Simulation summary

Within r2SCAN, the (1 0 0) YZr surface (Pbcm) (remark: on (100), with the saddle 0.69 eV below the gas) is found to have a r2SCAN activation energy for H2O dissociation from the gas phase of 0.00 eV.